Computed values

the reactant complex of the gas-phase oxidative addition RhCl(CO) + SiH2Cl2 → RhH(SiHCl2)Cl(CO) (triplet) was studied in ωB97X-D3(BJ), where its S − S(separated reactants) at 298 K and 1 bar equals -145.1 J/(mol K), its d(Rh–Cl) of the additional bond between the reactants equals 2.76 Å, its Rh–Cl Mayer BO (additional inter-reactant bond) equals 0.22, its Hirshfeld charge of the first reactant fragment equals -0.16 e and its net spin population on the first reactant fragment equals 1.87. Within ωB97X-D3(BJ), the product complex of the gas-phase reaction Hf(CH3O)3Cp + Si(OH)(NH2)3 → Hf(OSi(NH2)3)(CH3O)2Cp + CH3OH (singlet; second reactant: a molecular model of a silanol on nitride; surface modeled: silicon nitride) is found to have a S − S(separated reactants) at 298 K and 1 bar of -224.3 J/(mol K) and a Hirshfeld charge of the first reactant fragment of 0.05 e. Within ωB97X-D3(BJ), the reactant complex (RC) for WCl₅ + SiH(OSiH₃)₃ → WHCl₄ + SiCl(OSiH₃)₃ in the gas phase (doublet; second reactant: a molecular model of a hydride; surface modeled: silica) is found to have a S − S(separated reactants) at 298 K and 1 bar of -198.6 J/(mol K), a d(W–O) of the additional bond between the reactants of 2.22 Å, a W–O Mayer BO (additional inter-reactant bond) of 0.31, a Hirshfeld charge of the first reactant fragment of -0.04 e and a net spin population on the first reactant fragment of 0.97. the Si(CH₃)₃(OCH₃)···Si(OH)(CH₃)(OSiH₃)₂ pre-reactive complex leading to Si(CH₃)(OSiH₃)₂(OSi(CH₃)₃) + CH₃OH in the gas phase (singlet; second reactant: a molecular model of a silanol beside a methyl; surface modeled: a low-k organosilicate) was studied in ωB97X-D3(BJ), where its S − S(separated reactants) at 298 K and 1 bar equals -194.9 J/(mol K) and its Hirshfeld charge of the first reactant fragment equals 0.12 e. the encounter complex of RhCl(PF₃) and H₂ en route to the oxidative-addition product RhH₂Cl(PF₃) in the gas phase (multiplicity = 3) was studied in ωB97X-D3(BJ), where its S − S(separated reactants) at 298 K and 1 bar equals -89.0 J/(mol K), its Hirshfeld charge of the first reactant fragment equals -0.07 e and its net spin population on the first reactant fragment equals 1.94. Within ωB97X-D3(BJ), an intermediate in the gas-phase ligand metathesis TaF₅ + Al(CH₃)₃ → Ta(CH₃)F₄ + Al(CH₃)₂F (in the singlet state, with the new bonds and those yet to be cleaved) is found to have a S − S(separated reactants) at 298 K and 1 bar of -175.8 J/(mol K) and a Hirshfeld charge of the first reactant fragment of -0.10 e. Within ωB97X-D3(BJ), the entrance-channel complex of the gas-phase SiH(CH₃)₃ + AlH₃ → SiH₂(CH₃)₂ + AlH₂(CH₃) exchange reaction (calculated as a singlet) is found to have a S − S(separated reactants) at 298 K and 1 bar of -118.6 J/(mol K), a d(Si–Al) of the additional bond between the reactants of 3.04 Å, a Si–Al Mayer BO (additional inter-reactant bond) of 0.16, a d(H–Al) of the additional bond between the reactants of 1.86 Å, a H–Al Mayer BO (additional inter-reactant bond) of 0.23 and a Hirshfeld charge of the first reactant fragment of 0.20 e. the entrance-channel complex of the gas-phase AlF₃ + Zn(C₂H₅)₂ → Al(C₂H₅)F₂ + Zn(C₂H₅)F exchange reaction (calculated as a singlet) was studied in ωB97X-D3(BJ), where its S − S(separated reactants) at 298 K and 1 bar equals -174.5 J/(mol K), its d(Al–C) of the additional bond between the reactants equals 2.30 Å, its Al–C Mayer BO (additional inter-reactant bond) equals 0.33, its d(Al–H) of the additional bond between the reactants equals 2.06 Å, its Al–H Mayer BO (additional inter-reactant bond) equals 0.13 and its Hirshfeld charge of the first reactant fragment equals -0.22 e. the reactant-complex minimum on the gas-phase potential energy surface for the protolysis MoCl₄ + HN(CH₃)₂ → Mo(N(CH₃)₂)Cl₃ + HCl (multiplicity = 3) was studied in ωB97X-D3(BJ), where its S − S(separated reactants) at 298 K and 1 bar equals -170.2 J/(mol K), its Hirshfeld charge of the first reactant fragment equals -0.20 e and its net spin population on the first reactant fragment equals 1.96. Within ωB97X-D3(BJ), the gas-phase HfI₄ + Al(CH₃)₃ ligand-exchange product complex before dissociation into Hf(CH₃)I₃ and Al(CH₃)₂I (calculated as a singlet) is found to have a S − S(separated reactants) at 298 K and 1 bar of -158.2 J/(mol K), a d(I–Al) of the additional bond between the reactants of 2.64 Å, an I–Al Mayer BO (additional inter-reactant bond) of 0.60 and a Hirshfeld charge of the first reactant fragment of 0.11 e. the product complex of the gas-phase ligand exchange Pt(MeCp)(CH3)3 + BH3 → PtH(MeCp)(CH3)2 + BH2CH3 (calculated as a singlet) was studied in ωB97X-D3(BJ), where its S − S(separated reactants) at 298 K and 1 bar equals -150.2 J/(mol K), its d(Pt–B) of the additional bond between the reactants equals 2.74 Å, its Pt–B Mayer BO (additional inter-reactant bond) equals 0.17 and its Hirshfeld charge of the first reactant fragment equals 0.20 e. Within ωB97X-D3(BJ), an intermediate of the gas-phase ligand exchange ZrCl4 + AlI3 → ZrCl3I + AlClI2 (singlet, with both the old and the new bonds) is found to have a S − S(separated reactants) at 298 K and 1 bar of -158.8 J/(mol K) and a Hirshfeld charge of the first reactant fragment of -0.02 e. the product complex of the gas-phase protolysis Rh(Me-amd)(CO)2 + HCl → RhCl(CO)2 + HMe-amd (singlet; HMe-amd: N,N'-dimethylacetamidine, Me-amd: N,N'-dimethylacetamidinate) was studied in ωB97X-D3(BJ), where its S − S(separated reactants) at 298 K and 1 bar equals -141.1 J/(mol K) and its Hirshfeld charge of the first reactant fragment equals 0.27 e. Within ωB97X-D3(BJ), the reactant complex of the gas-phase reaction Ru(dmpd)2 + Si(OH)4 → Ru(OSi(OH)3)(dmpd) + Hdmpd (singlet; second reactant: a molecular model of a silanol, in a model with no Si-H; surface modeled: silica; Hdmpd: 2,4-dimethyl-1,3-pentadiene, dmpd: 2,4-dimethylpentadienyl) is found to have a S − S(separated reactants) at 298 K and 1 bar of -166.3 J/(mol K) and a Hirshfeld charge of the first reactant fragment of 0.05 e. Within ωB97X-D3(BJ), an intermediate in the gas-phase ligand metathesis HfF₄ + AlH₃ → HfHF₃ + AlH₂F (in the singlet state, with the new bonds and those yet to be cleaved) is found to have a S − S(separated reactants) at 298 K and 1 bar of -127.6 J/(mol K), a d(Hf–Al) of the additional bond between the reactants of 3.03 Å, a Hf–Al Mayer BO (additional inter-reactant bond) of 0.18 and a Hirshfeld charge of the first reactant fragment of 0.00 e. the reactant complex of the gas-phase ligand exchange TaF5 + SiH(CH3)3 → TaHF4 + SiF(CH3)3 (singlet) was studied in ωB97X-D3(BJ), where its S − S(separated reactants) at 298 K and 1 bar equals -148.5 J/(mol K), its d(Ta–Si) of the additional bond between the reactants equals 3.35 Å, its Ta–Si Mayer BO (additional inter-reactant bond) equals 0.13 and its Hirshfeld charge of the first reactant fragment equals -0.19 e. Within ωB97X-D3(BJ), the reactant complex (RC) for Si(CH₃)₃(OCH₃) + C₆H₅OH → Si(CH₃)₃(OC₆H₅) + CH₃OH in the gas phase (singlet; second reactant: a molecular model of a phenolic hydroxyl; surface modeled: an oxidised carbon mask, or a resist) is found to have a S − S(separated reactants) at 298 K and 1 bar of -158.9 J/(mol K) and a Hirshfeld charge of the first reactant fragment of 0.09 e. Within ωB97X-D3(BJ), an intermediate in the gas-phase ligand metathesis MoO₂Cl₂ + AlI₃ → MoO₂ClI + AlClI₂ (in the singlet state, with the new bonds and those yet to be cleaved) is found to have a S − S(separated reactants) at 298 K and 1 bar of -166.3 J/(mol K) and a Hirshfeld charge of the first reactant fragment of -0.02 e. Within ωB97X-D3(BJ), the product adduct of SiCl₂(OH)(CH₂CH₂CH₃) and SiCl(OSiH₃)₃ resulting from the gas-phase reaction between SiCl₃(CH₂CH₂CH₃) and Si(OH)(OSiH₃)₃ (singlet; second reactant: a molecular model of a lone silanol; surface modeled: silica) is found to have a S − S(separated reactants) at 298 K and 1 bar of -205.2 J/(mol K) and a Hirshfeld charge of the first reactant fragment of 0.10 e. Within ωB97X-D3(BJ), an intermediate of the gas-phase silylation RhCl(CO)2 + SiH2Cl2 → Rh(SiHCl2)(CO)2 + HCl (singlet, whose only reacting bonds are the old Rh-Cl and the new Rh-Si) is found to have a S − S(separated reactants) at 298 K and 1 bar of -167.4 J/(mol K), a d(Rh–H) of the additional bond between the reactants of 1.57 Å, a Rh–H Mayer BO (additional inter-reactant bond) of 0.75 and a Hirshfeld charge of the first reactant fragment of 0.11 e. an intermediate of the gas-phase reaction HfCpCl3 + HOSiH2OSiH2OH → Hf(OSiH2OSiH2OH)Cl3 + CpH (singlet, whose only reacting bonds are the old Hf-C and the old H-O and the new Hf-O and the new H-C; path: direct proton transfer from the second OH; second reactant: a molecular model of a pair of neighbouring silanols; surface modeled: silica) was studied in ωB97X-D3(BJ), where its S − S(separated reactants) at 298 K and 1 bar equals -203.1 J/(mol K), its d(Hf–O) of the additional bond between the reactants equals 1.96 Å, its Hf–O Mayer BO (additional inter-reactant bond) equals 0.98 and its Hirshfeld charge of the first reactant fragment equals 0.03 e. Within ωB97X-D3(BJ), the encounter complex of PtCl₂(CO) and NH₃ en route to the oxidative-addition product PtH(NH₂)Cl₂(CO) in the gas phase (calculated as a singlet) is found to have a S − S(separated reactants) at 298 K and 1 bar of -146.6 J/(mol K) and a Hirshfeld charge of the first reactant fragment of -0.30 e. the product complex of the gas-phase ligand exchange RhCl(CO)2 + Zn(C2H5)2 → Rh(C2H5)(CO)2 + Zn(C2H5)Cl (singlet) was studied in ωB97X-D3(BJ), where its S − S(separated reactants) at 298 K and 1 bar equals -184.0 J/(mol K), its d(Rh–Zn) of the additional bond between the reactants equals 2.49 Å, its Rh–Zn Mayer BO (additional inter-reactant bond) equals 0.29 and its Hirshfeld charge of the first reactant fragment equals -0.07 e. the reactant complex of the gas-phase insertion ZrCl4 + SiCl2 → Zr(SiCl3)Cl3 (singlet) was studied in ωB97X-D3(BJ), where its S − S(separated reactants) at 298 K and 1 bar equals -177.4 J/(mol K), its d(Zr–Cl) of the additional bond between the reactants equals 2.68 Å, its Zr–Cl Mayer BO (additional inter-reactant bond) equals 0.42 and its Hirshfeld charge of the first reactant fragment equals -0.11 e. the reactant complex of the gas-phase oxygen transfer Ir(C2H4)Cp + N2O → IrO(C2H4)Cp + N2 (singlet) was studied in ωB97X-D3(BJ), where its S − S(separated reactants) at 298 K and 1 bar equals -159.2 J/(mol K), its d(Ir–N) of the additional bond between the reactants equals 1.99 Å, its Ir–N Mayer BO (additional inter-reactant bond) equals 0.54 and its Hirshfeld charge of the first reactant fragment equals -0.05 e. Within ωB97X-D3(BJ), the reactant complex (RC) for Si(CH₃)₃(OCH₃) + SiH₃OH → Si(CH₃)₃(OSiH₃) + CH₃OH in the gas phase (singlet; second reactant: a molecular model of a lone silanol, in its smallest model; surface modeled: silica) is found to have a S − S(separated reactants) at 298 K and 1 bar of -146.0 J/(mol K) and a Hirshfeld charge of the first reactant fragment of 0.11 e. Within ωB97X-D3(BJ), the reactant-complex minimum on the gas-phase potential energy surface for the protolysis NbF₅ + (CH₃)₂NNH₂ → Nb(CH₃N(CH₃)NH)F₄ + HF (calculated as a singlet) is found to have a S − S(separated reactants) at 298 K and 1 bar of -182.1 J/(mol K) and a Hirshfeld charge of the first reactant fragment of -0.24 e. Within ωB97X-D3(BJ), the reactant complex of the gas-phase reaction Si(CH3)3(NHSi(CH3)3) + Si(OH)(NH2)3 → Si(CH3)3(OSi(NH2)3) + Si(CH3)3(NH2) (singlet; second reactant: a molecular model of a silanol on nitride; surface modeled: silicon nitride) is found to have a S − S(separated reactants) at 298 K and 1 bar of -192.5 J/(mol K) and a Hirshfeld charge of the first reactant fragment of 0.04 e. the reactant complex of the gas-phase reaction Mo(MeCp)(CO)2(NO) + Si(OH)(NH2)3 → Mo(OSi(NH2)3)(CO)2(NO) + MeCpH (singlet; second reactant: a molecular model of a silanol on nitride; surface modeled: silicon nitride; MeCpH: 1-methylcyclopentadiene) was studied in ωB97X-D3(BJ), where its S − S(separated reactants) at 298 K and 1 bar equals -186.2 J/(mol K) and its Hirshfeld charge of the first reactant fragment equals 0.06 e. Within ωB97X-D3(BJ), the prereactive complex (MoOF₄ + Si(OCH₃)(OSiH₃)₃ → MoO(OSi(OSiH₃)₃)F₃ + CH₃F, gas phase) (singlet; second reactant: a molecular model of a methoxy group; surface modeled: silica) is found to have a S − S(separated reactants) at 298 K and 1 bar of -200.9 J/(mol K) and a Hirshfeld charge of the first reactant fragment of -0.04 e. the product complex of the gas-phase protolysis IrCl(CO)3 + CH3OH → Ir(CH3O)(CO)3 + HCl (singlet) was studied in ωB97X-D3(BJ), where its S − S(separated reactants) at 298 K and 1 bar equals -148.4 J/(mol K) and its Hirshfeld charge of the first reactant fragment equals -0.11 e. Within ωB97X-D3(BJ), the reactant complex (RC) for HN(CH₃)₂ + Si(OCH₃)(OSiH₃)₃ → Si(OH)(OSiH₃)₃ + N(CH₃)₃ in the gas phase (singlet; second reactant: a molecular model of a methoxy group; surface modeled: silica) is found to have a S − S(separated reactants) at 298 K and 1 bar of -190.8 J/(mol K) and a Hirshfeld charge of the first reactant fragment of 0.10 e.